Simulation summary

Task: estimate the HSE06 result for a neutral H interstitial in YIr3 (C2/m) (36-atom cell).
Answer: density of states within about 0.4 eV of the Fermi level 0.604 states/eV per atom

Q: What does LDA give for NiAl$_{4}$ (I4/mmm, no. 139)?
A: The density of states within about 0.2 eV of the Fermi level is 0.319 states/eV per atom.